Calculations on RbSbS2 [P-1] with PET-OMat-S (machine-learned potential) yield a VRH shear modulus G of 6.68 GPa, an E_VRH of 17.22 GPa and an isotropic Poisson ratio (VRH) of 0.289.
With PET-OMat-S (machine-learned potential), we obtain for ScCo2BSi [#107] a VRH shear modulus G of 105.3 GPa, an E_VRH of 263.9 GPa, a C11 of 307.0 GPa, a C12 of 122.8 GPa, a C13 of 119.7 GPa and a C33 of 267.7 GPa.
With vdW-DF, we obtain for Pb2SiGeO6 [#225] a VRH shear modulus G of 93.46 GPa, an E_VRH of 229.8 GPa, a ΔE_mix vs. Pm-3m PbSiO3 and Pm-3m PbGeO3 of -4.704 meV per atom, an isotropic Poisson ratio (VRH) of 0.229, a polycrystalline P-wave velocity of 5.556 km s⁻¹ and a polycrystalline transverse sound velocity of 3.293 km s⁻¹.
With PET-OMat-S (machine-learned potential), we obtain for CuGa3Ge [P3121] a VRH shear modulus G of 18.95 GPa, an E_VRH of 51.48 GPa, a C11 of 84.55 GPa, a C12 of 39.22 GPa, a C13 of 52.70 GPa and a C33 of 92.43 GPa.
With EAM (force field), we obtain for WCuAl [#151] a VRH shear modulus G of 31.23 GPa, an E_VRH of 86.39 GPa, a C11 of 175.8 GPa, a C12 of 96.40 GPa, a C13 of 84.78 GPa and a C33 of 230.1 GPa.
Calculations on CsLiTlBi [#160] with PET-MAD-S 1.6 (machine-learned potential) yield a VRH shear modulus G of 10.03 GPa, an E_VRH of 25.27 GPa, a C11 of 33.16 GPa, a C12 of 12.88 GPa, a C13 of 9.64 GPa and a C33 of 28.42 GPa.
Calculations on CsHBr2 [#140] with DFT-PBEsol yield a VRH shear modulus G of 4.93 GPa, an E_VRH of 12.88 GPa, a C11 of 17.25 GPa, a C12 of 10.05 GPa, a C13 of 7.77 GPa and a C33 of 15.15 GPa.
Calculations on Cs2Al2P2S [#12] with SevenNet-l3i5 (machine-learned potential) yield a VRH shear modulus G of 13.16 GPa, an E_VRH of 33.40 GPa, an isotropic Poisson ratio (VRH) of 0.269, a polycrystalline P-wave velocity of 3.517 km s⁻¹, a polycrystalline transverse sound velocity of 1.976 km s⁻¹ and a θ_D from the mean sound velocity of 212.7 K.
With MEAM (force field), we obtain for Fe8Pt [#139] a VRH shear modulus G of 70.76 GPa, an E_VRH of 187.7 GPa, a C11 of 275.0 GPa, a C12 of 113.4 GPa, a C13 of 166.7 GPa and a C33 of 186.9 GPa.
Calculations on HfSn2S6 [#12] with MACE-MPA-0+D3(BJ) (machine-learned potential) yield a VRH shear modulus G of 25.34 GPa, an E_VRH of 64.20 GPa and an isotropic Poisson ratio (VRH) of 0.267.
Calculations on Ni2InSnBi2 [#132] with PET-OMat-S (machine-learned potential) yield a VRH shear modulus G of 17.50 GPa, an E_VRH of 48.55 GPa, a C11 of 124.9 GPa, a C12 of 43.09 GPa, a C13 of 45.31 GPa and a C33 of 130.1 GPa.
Calculations on TaMnNi3Rh3 [#38] with MACE-MPA-0 (machine-learned potential) yield a VRH shear modulus G of 106.7 GPa, an E_VRH of 275.2 GPa, a highest zone-center phonon frequency of the computed cell of 240.7 cm⁻¹, a ΔE_mix vs. P4/mmm TaMnRh6 and P4/mmm TaMnNi6 of -3.088 meV per atom, an isotropic Poisson ratio (VRH) of 0.290 and a polycrystalline P-wave velocity of 5.690 km s⁻¹.
Calculations on K3ScH2F4 [C2/m] with PET-MAD-S 1.6 (machine-learned potential) yield a VRH shear modulus G of 11.79 GPa, an E_VRH of 31.07 GPa, a highest zone-center phonon frequency of the computed cell of 1262 cm⁻¹, an isotropic Poisson ratio (VRH) of 0.317, a polycrystalline P-wave velocity of 4.401 km s⁻¹ and a polycrystalline transverse sound velocity of 2.276 km s⁻¹.
With r2SCAN+rVV10, we obtain for AlSiTe [#12] a VRH shear modulus G of 22.31 GPa, an E_VRH of 54.80 GPa and an isotropic Poisson ratio (VRH) of 0.228.
With EAM (force field), we obtain for CoNiCu6 [#160] a VRH shear modulus G of 55.91 GPa, an E_VRH of 147.9 GPa, a C11 of 241.4 GPa, a C12 of 102.9 GPa, a C13 of 80.36 GPa and a C33 of 244.4 GPa.
With SevenNet-l3i5 (machine-learned potential), we obtain for KNaTl2O2 [#8] a VRH shear modulus G of 8.94 GPa, an E_VRH of 23.25 GPa, an isotropic Poisson ratio (VRH) of 0.301, a polycrystalline P-wave velocity of 2.294 km s⁻¹, a polycrystalline transverse sound velocity of 1.225 km s⁻¹ and a θ_D from the mean sound velocity of 142.5 K.
Calculations on LiAgAl2Se4 [#82] with DFT-PBEsol yield a VRH shear modulus G of 17.84 GPa, an E_VRH of 47.72 GPa, a C11 of 65.87 GPa, a C12 of 38.98 GPa, a C13 of 42.37 GPa and a C33 of 61.00 GPa.
Calculations on Mg4Zr4Pd7Pt [#8] with SevenNet-l3i5 (machine-learned potential) yield a VRH shear modulus G of 26.34 GPa, an E_VRH of 73.33 GPa, a highest zone-center phonon frequency of the computed cell of 297.4 cm⁻¹, a ΔE_mix vs. P63/mmc MgZrPd2 and P63/mmc MgZrPt2 of -5.714 meV per atom, an isotropic Poisson ratio (VRH) of 0.392 and a polycrystalline P-wave velocity of 4.319 km s⁻¹.
Calculations on WMoIrAg [#51] with PET-OMat-S (machine-learned potential) yield a VRH shear modulus G of 94.52 GPa, an E_VRH of 251.1 GPa, an isotropic Poisson ratio (VRH) of 0.328, a polycrystalline P-wave velocity of 4.898 km s⁻¹, a polycrystalline transverse sound velocity of 2.477 km s⁻¹ and a θ_D from the mean sound velocity of 330.7 K.
With PET-OMat-S (machine-learned potential), we obtain for TaWGe [#189] a VRH shear modulus G of 97.14 GPa, an E_VRH of 254.3 GPa, a C11 of 354.8 GPa, a C12 of 175.5 GPa, a C13 of 159.9 GPa and a C33 of 305.1 GPa.
Calculations on RbF2 [#139] with DFT-r2SCAN yield a VRH shear modulus G of 11.79 GPa, an E_VRH of 30.38 GPa, a C11 of 40.42 GPa, a C12 of 22.88 GPa, a C13 of 9.33 GPa and a C33 of 50.92 GPa.
Calculations on Ta2V2GaGe [C2/m] with PET-OMat-S (machine-learned potential) yield a VRH shear modulus G of 88.49 GPa, an E_VRH of 228.4 GPa, a ΔE_mix vs. Imma TaVGa and Imma TaVGe of -8.896 meV per atom, an isotropic Poisson ratio (VRH) of 0.291, a polycrystalline P-wave velocity of 5.238 km s⁻¹ and a polycrystalline transverse sound velocity of 2.845 km s⁻¹.
Calculations on CrMnCoSi [#216] with DFT-r2SCAN (remark: doubtful) yield a VRH shear modulus G of 38.59 GPa, an E_VRH of 108.3 GPa, a C11 of 198.5 GPa, a C12 of 180.0 GPa, a C44 of 89.08 GPa and an isotropic Poisson ratio (VRH) of 0.403.
Calculations on Pt4Ag5 [#139] with SevenNet-l3i5 (machine-learned potential) yield a VRH shear modulus G of 29.15 GPa, an E_VRH of 82.09 GPa, a C11 of 199.6 GPa, a C12 of 110.9 GPa, a C13 of 135.1 GPa and a C33 of 176.8 GPa.